ScPtCuIn (#216) was studied in hybrid DFT (HSE06), where its formation energy from the elements equals -0.79 eV per atom. K5AuAs2 (#166) was studied in DFT (r2SCAN), where its formation energy from the elements equals -0.57 eV per atom.